Simulation summary

Compound & Symmetry & Method & Remark & Onset of direct absorption at 1 per μm [eV] & Computed onset above band gap [eV] & Onset of direct absorption at 10 per μm [eV] & Direct absorption at 589 nm [per μm] & Efficiency of an ideal solar cell 0.5 μm thick by direct absorption [%] \\
\hline
lanthanum indate & P63/mmc & r²SCAN shifted to the HSE06 gap & - & 4.02 & 0.39 & 4.60 & 0.00 & 0.0 \\
C7H3KN2O6 & C2/c & r²SCAN+rVV10 shifted to the HSE06 gap & - & 3.68 & 0.37 & 4.63 & 0.00 & 0.8 \\
AcSI & R-3m & r²SCAN+rVV10 shifted to the HSE06 gap & - & 4.58 & 0.62 & 4.72 & 0.00 & 0.0 \\
VIBr & P21/m & r²SCAN+U+rVV10 shifted to the HSE06 gap & - & 3.85 & 0.00 & 4.15 & 0.00 & 0.1 \\
manganese(II) pyrophosphate & P21/c & r²SCAN+U shifted to the HSE06 gap & - & 6.00 & 0.86 & 7.57 & 0.00 & 0.0 \\
NaSc(BH4)4 & Cmcm & r²SCAN shifted to the HSE06 gap & - & 6.55 & 0.16 & 6.63 & 0.00 & 0.0 \\
Ba5Bi2O10 & Cc & r²SCAN shifted to the HSE06 gap & - & 2.92 & 0.13 & 3.41 & 0.00 & 5.4 \\
CaFePuO6 & P-31c & r²SCAN+U shifted to the HSE06 gap & - & 2.76 & 0.06 & 2.81 & 0.00 & 7.5 \\
Ca5Zr3F22 & P21212 & r²SCAN shifted to the HSE06 gap & - & 8.08 & 0.30 & 8.99 & 0.00 & 0.0 \\
BaVTeO6 & P-31c & r²SCAN shifted to the HSE06 gap & - & 3.20 & 0.03 & 4.47 & 0.00 & 2.2 \\
AlH5C6OCl2 & P-1 & r²SCAN+rVV10 shifted to the HSE06 gap & - & 5.36 & 0.65 & 5.54 & 0.00 & 0.0 \\
KNbTeO6 & Ima2 & r²SCAN shifted to the HSE06 gap & - & 4.60 & 0.45 & 5.02 & 0.00 & 0.0 \\
RbLaSeS & R3m & r²SCAN+rVV10 shifted to the HSE06 gap & - & 3.50 & 0.34 & 3.63 & 0.00 & 1.1 \\
Cs2CdBr2F2 & I4/mmm & r²SCAN+rVV10 shifted to the HSE06 gap & - & 4.75 & 0.19 & 5.75 & 0.00 & 0.0 \\
Rb2Al2O(OH)6 & Aea2 & r²SCAN shifted to the HSE06 gap & - & 6.78 & 0.48 & 7.67 & 0.00 & 0.0 \\
(AsCl3)3(Cl2) & Cm & r²SCAN+rVV10 shifted to the HSE06 gap & - & 3.87 & 0.03 & 5.47 & 0.00 & 0.1 \\
BaBe2Si2O7 & Pmn21 & r²SCAN shifted to the HSE06 gap & - & 8.25 & 0.61 & 8.65 & 0.00 & 0.0 \\
Fr2SeCl4 & I4/mmm & r²SCAN+rVV10 shifted to the HSE06 gap & - & 4.76 & 1.29 & 4.79 & 0.00 & 0.3 \\
KAlAs2O7 & P-1 & r²SCAN shifted to the HSE06 gap & - & 5.97 & 0.52 & 6.63 & 0.00 & 0.0 \\
Bi10Mo3O24 & C2 & r²SCAN shifted to the HSE06 gap & - & 3.92 & 0.10 & 4.21 & 0.00 & 0.1 \\
C3H7NO2 & P212121 & r²SCAN+rVV10 shifted to the HSE06 gap & - & 7.12 & 0.09 & 7.34 & 0.00 & 0.0 \\
K2SnTeO6 & R3 & r²SCAN shifted to the HSE06 gap & - & 5.02 & 0.63 & 5.36 & 0.00 & 0.0 \\
rubidium tetraperoxomolybdate(VI) & P21/c & r²SCAN shifted to the HSE06 gap & - & 3.35 & 0.08 & 3.52 & 0.00 & 1.8 \\
PmTiSbO6 & P-31c & r²SCAN shifted to the HSE06 gap & 4f levels left out & 5.01 & 0.21 & 5.17 & 0.00 & 0.0 \\
BaCaLaSbO6 & P-1 & r²SCAN shifted to the HSE06 gap & - & 5.91 & 0.52 & 6.22 & 0.00 & 0.0 \\
Sn(PF6)F & P1 & r²SCAN+rVV10 shifted to the HSE06 gap & - & 6.39 & 0.15 & 6.72 & 0.00 & 0.0 \\
LiPbTiF6 & Cc & r²SCAN+U shifted to the HSE06 gap & - & 3.36 & 0.07 & 6.67 & 0.00 & 0.6 \\
Bi2ZnZrO6 & R3 & r²SCAN shifted to the HSE06 gap+SOC & - & 3.95 & 0.13 & 3.99 & 0.00 & 0.0 \\
BiZrNbO6 & P-31c & r²SCAN shifted to the HSE06 gap & - & 3.58 & 0.57 & 4.19 & 0.00 & 0.8 \\
SrZn2Ti2O7 & Imm2 & r²SCAN shifted to the HSE06 gap & - & 4.84 & 0.67 & 4.89 & 0.00 & 0.0 \\
Rb2CeAc2O6 & C2/m & r²SCAN shifted to the HSE06 gap & - & 4.46 & 0.27 & 4.76 & 0.00 & 0.0 \\
Sr(OH)Cl·2H2O & P4/nmm & r²SCAN+rVV10 shifted to the HSE06 gap & - & 6.87 & 0.03 & 8.35 & 0.00 & 0.0 \\